DFT results

In3AlP3Sb (space group Amm2) / PET-MAD-S 1.6 (machine-learned potential) (remark: without LO-TO splitting) / maximum zone-center phonon frequency (no LO-TO splitting): 402 1/cm
Ag2H2OTe (space group Pm) / GGA-PBE / formation energy: -0.16 eV atom⁻¹
Sn4Ge4SeTe7 (space group Cm), -1.5% biaxial strain in the (100) plane / r²SCAN / distance from selenium to the furthest atom in its first coordination sphere: 3.375 Å / strain along the (100) plane normal: 2.213 %
ZrPtSi (space group Pnma), +5.4% shear strain between [001] and [010] / r²SCAN / energy difference ΔE with respect to the unstrained lattice: 17.64 meV atom⁻¹ / stress in shear: 6.395 GPa